First-principles data

At the r2SCAN with spin–orbit coupling level, Sr6Sb2AsP (space group P21/c) shows an electronic band gap at the r2SCAN+SOC level of 1.34 eV.